We ran BSE on r2SCAN on huntite-type yttrium aluminum borate and found that its O K-edge linear dichroism is 2.30 Mb and its BSE depth of the lowest-energy O K-edge XAS peak below the CBM is 1.7 eV.
We ran BSE on r2SCAN on AlTaO4 (Pbcn) and found that its O K-edge linear dichroism is 1.55 Mb and its BSE depth of the lowest-energy O K-edge XAS peak below the CBM is 1.0 eV.
When ordered Ga0.25Al1.75O3 (No. 148) is calculated with BSE on r2SCAN, the O K-edge linear dichroism is 0.98 Mb and the BSE depth of the lowest-energy O K-edge XAS peak below the CBM is -1.9 eV.
When ZrW2O8 (C2/c) is calculated with BSE on r2SCAN, the O K-edge linear dichroism is 1.87 Mb and the BSE depth of the lowest-energy O K-edge XAS peak below the CBM is 1.3 eV.
When Sc3BO6 (Cmc21) is calculated with BSE on r2SCAN, the O K-edge linear dichroism is 0.94 Mb and the BSE depth of the lowest-energy O K-edge XAS peak below the CBM is 0.8 eV.
When π-erbium orthoborate is calculated with BSE on r2SCAN, the O K-edge linear dichroism is 1.99 Mb and the BSE depth of the lowest-energy O K-edge XAS peak below the CBM is 1.6 eV.
We ran BSE on r2SCAN on RaSrTi2O6 (I4mm) and found that its O K-edge linear dichroism is 1.13 Mb and its BSE depth of the lowest-energy O K-edge XAS peak below the CBM is 0.3 eV.
We ran BSE on r2SCAN on CaO8V2Zr (No. 119) and found that its O K-edge linear dichroism is 0.45 Mb and its BSE depth of the lowest-energy O K-edge XAS peak below the CBM is 1.7 eV.
We ran BSE on r2SCAN on NOF (nitrosyl fluoride) (No. 19) and found that its O K-edge linear dichroism is 5.34 Mb and its BSE depth of the lowest-energy O K-edge XAS peak below the CBM is 7.6 eV.
We ran BSE on r2SCAN on B3Ca5FO9 (No. 8) and found that its O K-edge linear dichroism is 3.06 Mb and its BSE depth of the lowest-energy O K-edge XAS peak below the CBM is 1.3 eV.
When Pb2MoO5 (C2/m) is calculated with BSE on r2SCAN, the O K-edge linear dichroism is 2.41 Mb and the BSE depth of the lowest-energy O K-edge XAS peak below the CBM is 2.2 eV.
We ran BSE on r2SCAN on Nd3O7Ta (No. 63) and found that its O K-edge linear dichroism is 1.95 Mb and its BSE depth of the lowest-energy O K-edge XAS peak below the CBM is 1.3 eV.
We ran BSE on r2SCAN on O3Sr (No. 113) and found that its O K-edge linear dichroism is 4.41 Mb and its BSE depth of the lowest-energy O K-edge XAS peak below the CBM is 4.2 eV.
We ran BSE on r2SCAN on LuYO2(O2) (P3m1) and found that its O K-edge linear dichroism is 1.57 Mb and its BSE depth of the lowest-energy O K-edge XAS peak below the CBM is 0.9 eV.
We ran BSE on r2SCAN on SrHfGeO5 (C2/c) and found that its O K-edge linear dichroism is 2.45 Mb and its BSE depth of the lowest-energy O K-edge XAS peak below the CBM is 1.4 eV.
We ran BSE on r2SCAN on DyO6SbTi (No. 149) and found that its O K-edge linear dichroism is 0.418 Mb and its BSE depth of the lowest-energy O K-edge XAS peak below the CBM is 1.6 eV.
When LuO3Pr (No. 62) is calculated with BSE on r2SCAN, the O K-edge linear dichroism is 1.17 Mb and the BSE depth of the lowest-energy O K-edge XAS peak below the CBM is 0.9 eV.
When CuLuO3 (No. 62) is calculated with BSE on r2SCAN, the O K-edge linear dichroism is 2.78 Mb and the BSE depth of the lowest-energy O K-edge XAS peak below the CBM is 0.7 eV.
When Ag2VO2(PO4) (C2/m) is calculated with BSE on r2SCAN, the O K-edge linear dichroism is 1.53 Mb and the BSE depth of the lowest-energy O K-edge XAS peak below the CBM is 1.3 eV.
When Ba3Ca2O12SrW2 (No. 6) is calculated with BSE on r2SCAN, the O K-edge linear dichroism is 1.18 Mb and the BSE depth of the lowest-energy O K-edge XAS peak below the CBM is 1.7 eV.
We ran BSE on r2SCAN on Ba3SiO5 (tribarium silicate) (No. 140) and found that its O K-edge linear dichroism is 0.51 Mb and its BSE depth of the lowest-energy O K-edge XAS peak below the CBM is 0.2 eV.
We ran BSE on r2SCAN on O8TiW2 (No. 15) and found that its O K-edge linear dichroism is 2.67 Mb and its BSE depth of the lowest-energy O K-edge XAS peak below the CBM is 0.1 eV.
When Ga2O4Pb (No. 40) is calculated with BSE on r2SCAN, the O K-edge linear dichroism is 1.78 Mb and the BSE depth of the lowest-energy O K-edge XAS peak below the CBM is 0.1 eV.
We ran BSE on r2SCAN on Mg3O6W (No. 148) and found that its O K-edge linear dichroism is 0.49 Mb and its BSE depth of the lowest-energy O K-edge XAS peak below the CBM is 2.4 eV.
When H4Na2O7Te2 (No. 2) is calculated with BSE on r2SCAN, the O K-edge linear dichroism is 6.20 Mb and the BSE depth of the lowest-energy O K-edge XAS peak below the CBM is 2.5 eV.
We ran BSE on r2SCAN on O5Y2Zr (No. 15) and found that its O K-edge linear dichroism is 1.22 Mb and its BSE depth of the lowest-energy O K-edge XAS peak below the CBM is -0.1 eV.
We ran BSE on r2SCAN on InO6RhSr3 (No. 167) and found that its O K-edge linear dichroism is 1.70 Mb and its BSE depth of the lowest-energy O K-edge XAS peak below the CBM is 1.5 eV.
We ran BSE on r2SCAN on cubic lanthana and found that its O K-edge linear dichroism is 0.00 Mb and its BSE depth of the lowest-energy O K-edge XAS peak below the CBM is 0.2 eV.
When SnGeO4 (Cmmm) is calculated with BSE on r2SCAN, the O K-edge linear dichroism is 2.79 Mb and the BSE depth of the lowest-energy O K-edge XAS peak below the CBM is -2.2 eV.
When BaCaO6Zr2 (No. 107) is calculated with BSE on r2SCAN, the O K-edge linear dichroism is 1.43 Mb and the BSE depth of the lowest-energy O K-edge XAS peak below the CBM is 0.2 eV.
We ran BSE on r2SCAN on Li8SiO6 (P63cm) and found that its O K-edge linear dichroism is 0.66 Mb and its BSE depth of the lowest-energy O K-edge XAS peak below the CBM is 0.8 eV.
When TiSn2O6 (P42/mnm) is calculated with BSE on r2SCAN, the O K-edge linear dichroism is 1.32 Mb and the BSE depth of the lowest-energy O K-edge XAS peak below the CBM is 0.8 eV.